{"formula": "NaCuHfS3", "sg": "Cmcm, no. 63", "xc": "r2SCAN", "Cu–S nearest-neighbor distance [Å]": 2.26, "Hf–S nearest-neighbor distance [Å]": 2.56, "Na–S nearest-neighbor distance [Å]": 2.90}
{"formula": "Rb4NaPa3Te8", "sg": "R-3m, no. 166", "xc": "r2SCAN+rVV10", "Pa–Te nearest-neighbor distance [Å]": 3.12, "Na–Te nearest-neighbor distance [Å]": 3.22, "Rb–Te nearest-neighbor distance [Å]": 3.58}